{"compound": "rhombohedral Au2AgSn4", "space_group": "#166", "method": "PBEsol", "atomic volume [Å³ per atom]": 23.5}
{"compound": "BiFeO3", "space_group": "P4mm", "system": "+3% uniaxial strain along [100]", "method": "HSE06", "calculated band gap [eV]": 2.78}
{"compound": "C12H4Cl4Se2S4", "space_group": "P-1", "method": "r2SCAN+rVV10", "atomic volume [Å³ per atom]": 15.6}
{"compound": "monoclinic Pd8Zn2Bi", "space_group": "#12", "method": "WC", "density of states within about 0.4 eV of the Fermi energy [states/eV per atom]": 0.496}
{"compound": "CsKUBr6", "space_group": "F-43m", "system": "+1.5% biaxial strain in the (111) plane, other dimensions held", "method": "PBEsol", "remark": "doubtful", "density of states within about 0.2 eV of the Fermi energy [states/eV per atom]": 1.111, "spin polarization near EF [%]": 100}
{"compound": "Mo3PtS7Te", "space_group": "Pm", "system": "-1.2% uniaxial strain along [100]", "method": "r2SCAN+D3(BJ)", "strain energy [meV atom⁻¹]": 1.416, "uniaxial normal stress (compression negative) [GPa]": -1.868}
{"compound": "V2MoO6", "space_group": "P-31m", "method": "r2SCAN", "crystal density [g cm⁻³]": 5.390, "nearest-neighbor distance averaged over all atoms [Å]": 1.952, "a [Å]": 4.853, "lattice parameter c [Å]": 4.438, "mean bond length between the V site and its 6 nearest neighbours [Å]": 1.951}
{"compound": "YCo", "space_group": "Cmcm", "system": "-1% uniaxial strain along [100]", "method": "HSE06", "density of states within about 0.2 eV of the Fermi energy [states/eV per atom]": 0.469, "mean Fermi velocity ⟨vF⟩ [10⁵ m/s]": 4.259}
{"compound": "trigonal Ti3Mn8Al", "space_group": "#156", "method": "MACE-MPA-0 (machine-learned potential)", "elastic stiffness constant C44 [GPa]": 56.62, "ν (Hill average)": 0.334, "vL (polycrystal) [km s⁻¹]": 6.250, "polycrystalline transverse sound velocity [km s⁻¹]": 3.122, "θD^el [K]": 448.9}
{"compound": "Pd2PtC2", "space_group": "C2", "system": "-4.5% biaxial strain in the (010) plane, other dimensions held", "method": "r2SCAN", "density of states within about 0.2 eV of the Fermi energy [states/eV per atom]": 0.364, "mean biaxial stress (tension positive) [GPa]": -25.09}
{"compound": "Co2Rh5Pt", "space_group": "I4/mmm", "method": "PBEsol+DMFT", "highest long-lived on-site d-electron moment in the paramagnetic (PM) phase [μB]": 1.031, "largest instantaneous d-shell magnetic moment [μB]": 1.755, "quasiparticle mass renormalisation": 1.779}
{"compound": "La2Zn3Si", "space_group": "Fmmm", "method": "HSE06", "density of states within about 0.4 eV of the Fermi energy [states/eV per atom]": 0.572}